Task: estimate the DFT (r2SCAN) result for interstitial O at the Σ3 (112)[1-10] symmetric tilt grain boundary in rock-salt TiN (areal solute density 1/0.88 nm⁻²) (remark: not checked against measurements).
Answer: minimum segregation energy over all sites, referenced to an interstitial site in bulk TiN (negative = attractive) -5.61 eV